crystal & space group & system & method & result \\
\hline
monoclinic TaV$_3$Co$_4$Ge$_4$ & Cm & - & MACE-MPA-0 (machine-learned potential) & average volume per atom 13.3 A^3/atom \\
triclinic ordered In$_{0.25}$Ga$_{0.75}$Sb$_{0.25}$As$_{0.75}$ & P1 & at the lattice parameters of InAl$_3$SbAs$_3$ & PET-OMat-S (machine-learned potential) & bulk modulus K 54 GPa \\
rhombohedral Ni$_3$AgCu$_2$Sn$_2$ & R3m & - & HSE06 hybrid DFT & density of states within about 0.2 eV of the Fermi energy 0.320 states/eV per atom \\
hexagonal IrCu$_{11}$ & P$\bar{6}$2m & - & DFT (PBEsol) & average volume per atom 11.7 A^3/atom \\